Simulation summary

Crystal & Symmetry & Case & Method & Remark & Result \\
\hline
Ru₂BiO₆ & P3̄1m & V_Ru⁰, 27-atom cell & PBEsol & - & density of electronic states g(E) within roughly 0.4 eV on either side of the Fermi level 0.637 states/eV per atom \\
La₃InGe & Fmmm & (110) surface plane, 5.8 Å film & HISS & doubtful: it includes the strain energy of another functional's geometry & γ_surf 1.06 J m⁻² \\
Pd3NiSb8 & R-3 & (0001) surface, 7.4 Å film & HSE06 & - & density of electronic states g(E) within roughly 0.2 eV on either side of the Fermi level 0.592 states/eV per atom \\
Mg₂ZnN₂ & I4/mmm & (110) surface plane, 11.1 Å film & LDA & doubtful: the cell isn't fully relaxed & γ_surf 0.83 J m⁻² \\